DFT results

## the gas-phase dissociative ionization e⁻ + Fe(CO)3(SMe2) → Fe(CO)2(SMe2)⁺ + CO + 2 e⁻
ωB97M-V//ωB97X-D3(BJ) results
remark: not checked against measurements; far from the other functionals; a ground state's spin is unsure
thermochemical onset at 0 K: 7.04 eV